Simulation summary

Crystal; Symmetry; Functional; n(E ⊥ c) at 589 nm; Refractive index along the c axis at 589 nm
ordered Rb₂.₅Na₀.₅As; P6₃/mmc, no. 194; r2SCAN+rVV10 shifted to the HSE06 gap; 2.54; 2.40